Calculated properties

Compound  Space group  System  Theory  Remark  Computed band gap [eV]  experiment
Ta2O5  Cmmm  +1.6% biaxial strain in the (010) plane  LDA  -  1.9  Ta2O5 (phase not stated): band gap = 4.0 eV (n-type)
I2 Sr2 Te1  P-3m1, No. 164  under biaxial strain of +2% in the (0001) plane  r2SCAN+D3(BJ)  -  3.2  -
NdCuP2  I-4m2  -  PBEsol  -  0.0  -
Pt2 Si1 Sn1 Zr2  R3m, No. 160  -  GLLB-SC  -  1.4  -
Cd1 O2 Pb1  Pnma, No. 62  under 8 GPa pressure  DD-r2SCANH  -  2.5  -
Ba1 N1 Ni2 Si2  I4/mmm, No. 139  -  HSE06  -  0.0  -
Ga1 N1  -  under uniaxial strain of +1.2% in the [11-20] direction  DD-r2SCANH  -  3.5  unstrained Ga1 N1 (wurtzite, P63mc): band gap = 3.4 eV (at Γ)
K2 O6 Te1 Ti1  Fm-3m, No. 225  -  LDA  -  1.4  -
ZrW2O8  P-3m1  -  r2SCAN+D3(BJ)  -  4.0  ZrW2O8 (P213): band gap = 4.0 eV (powder)
Cs1 Na2 P1  R3m, No. 160  -  LDA  -  0.0  -
C1 N1  Pnnm, No. 58  under biaxial strain of +0.8% in the (010) plane  HSE06  -  5.2  -
Cd2 Cs2 K2 Se1 Te3  C2, No. 5  -  HSE06  -  1.5  -
As2 Ga1 In3 Sb2  P3m1, No. 156  -  r2SCAN  -  0.0  -
Li1 Sc1 Te2  P-3m1, No. 164  -  LDA  -  0.4  -
NaAlSiSe4  I-4  -  PBEsol  -  2.6  -
Al2 B4 N3 P3  C222, No. 21  -  HSE06  doubtful: the step to a band edge, which was taken from another method's bands, may not hold here  1.2  -
Ga1 Se2 Y3  Immm, No. 71  under biaxial strain of +2% in the (001) plane  HSE03  -  0.0  -
CdPbPAs  R3m  on the lattice of CdSnPAs  HSE06  -  0.0  -
NbCoSi  F-43m  on the lattice of VCoSi  DD-RSH-CAM  -  1.2  -
Hf2 In2 N1  R-3m, No. 166  under 12 GPa pressure  HSE12  -  0.0  -
Mg6Al2N  Fm-3m  on the lattice of Mg6In2N  HSE06  -  0.0  -
Cr2 Nb1 Si1  Ama2, No. 40  -  HISS  -  0.0  -
Cd4 S2 Se1 Te1  P-4m2, No. 115  -  DD-r2SCANH+SOC  -  1.6  -
Al1 Cu1 Pt2  P4/mmm, No. 123  -  TPSS  -  0.0  -
Al3 Cu1 P2 Se2  P-4m2, No. 115  under biaxial strain of +1% in the (001) plane  PBEsol  -  0.8  -
Nb4InGeN2  P-6m2  -  HISS  -  0.0  -
Cl1 Na1  P63/mmc, No. 194  -  AM05  -  4.9  Cl1 Na1 (Fm-3m): band gap = 9.0 eV
Cd1 Li1 Pt1 Ta1  F-43m, No. 216  -  HSE12s  -  1.3  -
Ba2AlNbO6  Fm-3m  +2.4% uniaxial strain along [111]  PBEsol  -  3.0  -
β1-Cu3Al  -  under uniaxial strain of -1% in the [001] direction  HSE06  -  0.0  -
Al1 Hf2 N1  C2/m, No. 12  -  HSE06  -  0.0  -
Al1 Ga1 N3 Sc1  P3m1, No. 156  (0001) biaxial strain, ε∥ = +1.5%, ε⊥ = 0  LDA  -  1.2  -